1. Si(001) surface with 1 added Al and 3 added H (configuration 838195): r2SCAN total energy change from the initial state -0.18 eV